DFT (PBEsol) run on CsCdClBr2 [P21/m] finished: Hill shear modulus = 7.21 GPa, modulus of elasticity (Hill average) = 19.03 GPa, Poisson's ratio (Hill) = 0.319, longitudinal wave speed c_L in a polycrystal = 2.497 km/s, v_t (polycrystal) = 1.286 km/s
PET-OMat-S (machine-learned potential) run on intermetallic TiNbZn6 [P4/mmm] finished: Hill shear modulus = 57.10 GPa, modulus of elasticity (Hill average) = 147.2 GPa, single-crystal elastic constant C11 = 159.0 GPa, single-crystal elastic constant C12 = 96.85 GPa, single-crystal elastic constant C13 = 94.50 GPa, single-crystal elastic constant C33 = 154.7 GPa
PET-OMAD-S (machine-learned potential) run on Ti3VC2P2 [P3m1] finished: Hill shear modulus = 135.5 GPa, modulus of elasticity (Hill average) = 330.8 GPa, single-crystal elastic constant C11 = 319.8 GPa, single-crystal elastic constant C12 = 111.6 GPa, single-crystal elastic constant C13 = 137.2 GPa, single-crystal elastic constant C33 = 377.3 GPa
PET-OMAD-S (machine-learned potential) run on titanium zirconium boride (TiZrB4) [P6/mmm] finished: Hill shear modulus = 224.0 GPa, modulus of elasticity (Hill average) = 503.9 GPa, single-crystal elastic constant C11 = 567.2 GPa, single-crystal elastic constant C12 = 43.62 GPa, single-crystal elastic constant C13 = 105.8 GPa, single-crystal elastic constant C33 = 384.1 GPa
PET-OMAD-S (machine-learned potential) run on In6PAs4Sb [Pmm2] finished: Hill shear modulus = 24.32 GPa, modulus of elasticity (Hill average) = 63.22 GPa, Poisson's ratio (Hill) = 0.300, Vickers hardness (empirical model) = 3.672 GPa, longitudinal wave speed c_L in a polycrystal = 3.936 km/s, v_t (polycrystal) = 2.104 km/s
DFT (PBEsol) run on BaSrZnTeO6 [F-43m] finished: Hill shear modulus = 67.36 GPa, modulus of elasticity (Hill average) = 173.5 GPa, single-crystal elastic constant C11 = 201.6 GPa, single-crystal elastic constant C12 = 103.6 GPa, single-crystal elastic constant C44 = 83.40 GPa
SevenNet-l3i5 (machine-learned potential) run on Cd3Zn2SeS3Te [Cm] finished: Hill shear modulus = 17.48 GPa, modulus of elasticity (Hill average) = 47.14 GPa, maximum zone-centre phonon frequency ω_max of the modelled cell = 284.5 cm⁻¹, excess enthalpy over a mechanical mixture of Imm2 Cd3Zn2Se4Te and Imm2 Cd3Zn2S4Te = 0.088 meV/atom, Poisson's ratio (Hill) = 0.348, longitudinal wave speed c_L in a polycrystal = 3.910 km/s
PET-OMAD-S (machine-learned potential) run on K2Cd2SSe2 [C2/m] finished: Hill shear modulus = 8.16 GPa, modulus of elasticity (Hill average) = 21.63 GPa, Poisson's ratio (Hill) = 0.325, longitudinal wave speed c_L in a polycrystal = 2.799 km/s, v_t (polycrystal) = 1.425 km/s, Debye temperature (elastic) = 154.6 K
PET-MAD-S 1.6 (machine-learned potential) run on tantalum niobium silicide (Ta5NbSi2) [P-4m2] finished: Hill shear modulus = 72.23 GPa, modulus of elasticity (Hill average) = 190.0 GPa, maximum zone-centre phonon frequency ω_max of the modelled cell = 278.9 cm⁻¹, Poisson's ratio (Hill) = 0.315, longitudinal wave speed c_L in a polycrystal = 4.512 km/s, v_t (polycrystal) = 2.343 km/s
DFT (PBEsol) run on InAl4AsPSb3 [Cm] finished: Hill shear modulus = 30.82 GPa, modulus of elasticity (Hill average) = 78.78 GPa, maximum zone-centre phonon frequency ω_max of the modelled cell = 398.8 cm⁻¹, excess enthalpy over a mechanical mixture of Cm InAl4As2Sb3 and Cm InAl4P2Sb3 = 0.409 meV/atom, Poisson's ratio (Hill) = 0.278, Vickers hardness (empirical model) = 4.654 GPa
PET-OMAD-S (machine-learned potential) run on CdZn5S3Te3 [P3m1] finished: Hill shear modulus = 22.30 GPa, modulus of elasticity (Hill average) = 58.95 GPa, single-crystal elastic constant C11 = 83.74 GPa, single-crystal elastic constant C12 = 40.58 GPa, single-crystal elastic constant C13 = 33.84 GPa, single-crystal elastic constant C33 = 115.0 GPa
PET-OMat-S (machine-learned potential) run on Pt2AuCu2 [C2/m] finished: Hill shear modulus = 43.41 GPa, modulus of elasticity (Hill average) = 120.3 GPa, maximum zone-centre phonon frequency ω_max of the modelled cell = 184.7 cm⁻¹, Poisson's ratio (Hill) = 0.386, longitudinal wave speed c_L in a polycrystal = 3.801 km/s, v_t (polycrystal) = 1.641 km/s
HISS run on calcium indium aluminum chloride (CaInAlCl6) [P312] finished: Hill shear modulus = 6.66 GPa, modulus of elasticity (Hill average) = 17.81 GPa, single-crystal elastic constant C11 = 37.54 GPa, single-crystal elastic constant C12 = 22.10 GPa, single-crystal elastic constant C13 = 11.75 GPa, single-crystal elastic constant C33 = 17.55 GPa
MACE-MPA-0 (machine-learned potential) run on magnesium lanthanum nickel silicide (MgLaNiSi2) [I-4m2] finished: Hill shear modulus = 61.03 GPa, modulus of elasticity (Hill average) = 151.1 GPa, single-crystal elastic constant C11 = 166.9 GPa, single-crystal elastic constant C12 = 57.74 GPa, single-crystal elastic constant C13 = 64.03 GPa, single-crystal elastic constant C33 = 160.8 GPa
SevenNet-l3i5 (machine-learned potential) run on B4NAs2Bi [I-4] finished: Hill shear modulus = 65.73 GPa, modulus of elasticity (Hill average) = 168.7 GPa, single-crystal elastic constant C11 = 182.2 GPa, single-crystal elastic constant C12 = 87.24 GPa, single-crystal elastic constant C13 = 108.2 GPa, single-crystal elastic constant C33 = 206.0 GPa
GFN1-xTB (tight binding) run on Sn4PbGeSi2 [I-4] finished: Hill shear modulus = 17.37 GPa, modulus of elasticity (Hill average) = 47.62 GPa, maximum zone-centre phonon frequency ω_max of the modelled cell = 350.9 cm⁻¹, Poisson's ratio (Hill) = 0.371, longitudinal wave speed c_L in a polycrystal = 3.886 km/s, v_t (polycrystal) = 1.762 km/s
SevenNet-l3i5+D3(BJ) (machine-learned potential) run on YLu2F3Br6 [C2/m] finished: Hill shear modulus = 11.81 GPa, modulus of elasticity (Hill average) = 28.54 GPa, maximum zone-centre phonon frequency ω_max of the modelled cell = 460.5 cm⁻¹, excess enthalpy over a mechanical mixture of Immm YFBr2 and Immm LuFBr2 = -0.458 meV/atom, Poisson's ratio (Hill) = 0.208
PET-OMat-S (machine-learned potential) run on intermetallic MgSc2Pd3 [P4/mmm] finished: Hill shear modulus = 32.51 GPa, modulus of elasticity (Hill average) = 87.85 GPa, single-crystal elastic constant C11 = 125.5 GPa, single-crystal elastic constant C12 = 87.95 GPa, single-crystal elastic constant C13 = 85.34 GPa, single-crystal elastic constant C33 = 118.6 GPa
PET-MAD-S 1.6 (machine-learned potential) run on GaAl2N2As [Cm] finished: Hill shear modulus = 79.28 GPa, modulus of elasticity (Hill average) = 200.5 GPa, Poisson's ratio (Hill) = 0.265, Vickers hardness (empirical model) = 11.97 GPa, longitudinal wave speed c_L in a polycrystal = 7.389 km/s, v_t (polycrystal) = 4.181 km/s
PET-OMat-S (machine-learned potential) run on Ti6SnTe2 [P-62m] finished: Hill shear modulus = 32.74 GPa, modulus of elasticity (Hill average) = 89.32 GPa, single-crystal elastic constant C11 = 155.7 GPa, single-crystal elastic constant C12 = 103.2 GPa, single-crystal elastic constant C13 = 84.15 GPa, single-crystal elastic constant C33 = 138.5 GPa
MACE-MPA-0 (machine-learned potential) run on Li2TlAsS4 [I-42m] finished: Hill shear modulus = 10.20 GPa, modulus of elasticity (Hill average) = 26.86 GPa, single-crystal elastic constant C11 = 45.61 GPa, single-crystal elastic constant C12 = 23.67 GPa, single-crystal elastic constant C13 = 17.36 GPa, single-crystal elastic constant C33 = 25.49 GPa
hybrid DFT (HSE06) run on Sr4As [Pm-3m] finished: Hill shear modulus = 11.42 GPa, modulus of elasticity (Hill average) = 28.90 GPa, single-crystal elastic constant C11 = 44.24 GPa, single-crystal elastic constant C12 = 8.70 GPa, single-crystal elastic constant C44 = 8.43 GPa, Poisson's ratio (Hill) = 0.266
DFT (PBEsol) run on BeHg2ZnTe4 [R3m] finished: Hill shear modulus = 18.34 GPa, modulus of elasticity (Hill average) = 48.62 GPa, single-crystal elastic constant C11 = 69.68 GPa, single-crystal elastic constant C12 = 31.70 GPa, single-crystal elastic constant C13 = 31.71 GPa, single-crystal elastic constant C33 = 91.72 GPa
DFT (r2SCAN) run on silver selenide (Ag2Se) [P212121] finished: Hill shear modulus = 14.00 GPa, modulus of elasticity (Hill average) = 39.20 GPa, Poisson's ratio (Hill) = 0.401, longitudinal wave speed c_L in a polycrystal = 3.224 km/s, v_t (polycrystal) = 1.313 km/s, Debye temperature (elastic) = 162.8 K; vs expt.: Debye temperature 141 K (298 K)